First-principles data

Task: estimate the vdW-DF-cx result for CuPt-ordered InGaAs2 (+0.5% [0001] uniaxial strain).
Answer: volume 26.4 Å³/atom

Task: estimate the DFT-PBEsol result for fluorite-type LaH2 [Fm-3m] (started as I4/mmm).
Answer: density of states within about 0.2 eV of the Fermi level 0.314 states/eV per atom, mean Fermi velocity 5.126 10⁵ m/s and energy relative to the fluorite structure 1.02 meV/atom

Q: What does DFT-PBEsol give for beta′-MgAg (biaxial ε_∥ = +1.5%, (111) plane)?
A: The lowest optical phonon at the zone centre (negative if imaginary) is 193.6 cm⁻¹.

Task: estimate the DFT (LDA) result for monoclinic MnFeCoNi [P2/m, no. 10] ((001) in-plane biaxial strain of -2.25%, no out-of-plane cell relaxation).
Answer: net moment 1.21 μB/atom
When unstrained MnFeCoNi (fcc, Fm-3m) is measured, the saturation moment per atom is 0.19 μB (as-cast, not at 0 K).

Q: What does DFT-PBEsol give for Ti4Al2CN [P-3m1] (-1.5% uniaxial strain along [1-100])?
A: The volume is 13.1 Å³/atom.

Q: What does DFT-PBEsol give for SnGe3 [R3m] (+0.5% biaxial strain in the (0001) plane)?
A: The strain normal to the (0001) plane is -0.232 %.

Q: What does DFT-PBE give for orthorhombic Ba2TiSnO6 [Pmm2, no. 25] ((001) in-plane biaxial strain of +2%, no out-of-plane cell relaxation)?
A: The mean distance to the nearest neighbour is 2.170 Å, the shortest distance from Ba to its first shell of neighbours is 2.853 Å and the longest distance from Ba to its first shell of neighbours is 3.019 Å.

Task: estimate the CHGNet 0.3.0 (machine-learned potential) result for wurtzite AlSb [P63mc, no. 186] ([1-100], [0001] shear strain component = +4.5%).
Answer: energy relative to the unstrained cell 0.794 meV/atom and shear stress 0.202 GPa

Task: estimate the DFT-PBE result for HfTaFe4 [P63mc] (+1.5% biaxial strain in the (0001) plane) (remark: doubtful).
Answer: energy relative to the unstrained cell 4.991 meV/atom

Q: What does DFT-HSE06 give for NiAs-type TiS?
A: The calculated band gap is 0.00 eV.

Q: What does DFT-PBE give for Cd6GaBi [R-3m]?
A: The energy of formation is 0.08 eV/atom.

Q: What does PET-OMAD-S (machine-learned potential) give for trigonal PdAu3Sn [P3m1, no. 156] (biaxial ε_∥ = -2.25%, (0001) plane)?
A: The energy relative to the unstrained cell is 8.861 meV/atom and the mean in-plane stress, positive in tension is -2.940 GPa.

Task: estimate the DFT-PBE result for Mg2TiGeS6 [R3].
Answer: energy of formation -0.94 eV/atom

Task: estimate the DFT-PBE result for a 2D sheet of YLuCl6.
Answer: electron affinity 3.17 eV

Q: What does PBE0 give for CdAl2SnO6 [P-3m1] (-0.75% biaxial strain in the (0001) plane)?
A: The calculated smallest direct gap is 1.218 eV.

Q: What does DFT-PBE give for G-phase Hf6Co16Ge7?
A: The lattice constant a is 11.51 Å.
As measured, it has a = 11.566 Å (Mg6Cu16Si7 type).

Task: estimate the HSE06@PBE result for trigonal BaMg2Bi2 [P-3m1, no. 164] (under uniaxial strain of +2.4% in the [0001] direction, other dimensions fixed).
Answer: calculated band gap 1.19 eV

Q: What does DFT-PBEsol give for HYO2 [Pnma]?
A: The density is 4.328 g/cm³, the mean distance to the nearest neighbour is 1.470 Å, the lattice constant a is 10.74 Å, the lattice constant b is 3.500 Å, the lattice constant c is 4.979 Å and the mean distance from the Y site to its 6 nearest neighbours is 2.277 Å.

Task: estimate the WC result for trigonal Hg2SSe [P3m1, no. 156] (biaxial ε_∥ = -3%, (0001) plane).
Answer: lowest optical phonon at the zone centre (negative if imaginary) 13.31 cm⁻¹

Q: What does DFT-PBEsol give for CuTlSSe [Pmm2]?
A: The lowest optical phonon at the zone centre (negative if imaginary) is 46.57 cm⁻¹.

Task: estimate the DFT-PBEsol result for B2 CoSi (at the lattice parameters of CoAl).
Answer: density of states within about 0.2 eV of the Fermi level 0.856 states/eV per atom, mean Fermi velocity 2.551 10⁵ m/s, spin polarisation near the Fermi level -55.97 % and largest spin moment on one atom 0.608 μB

Q: What does DFT-PBEsol give for orthorhombic Ca2Si (-1% [010] uniaxial strain)?
A: The longest distance from Ca to its first shell of neighbours is 3.197 Å and the mean transverse strain is 0.371 %.

Q: What does PBE+D3 give for rhombohedral GaBP2 [R3m, no. 160] (biaxial ε_∥ = +1.6%, (0001) plane)?
A: The calculated smallest direct gap is 1.026 eV.

Q: What does DFT-r2SCAN give for Sc2InAl2N5 [I4/mmm]?
A: The calculated smallest direct gap is 1.205 eV.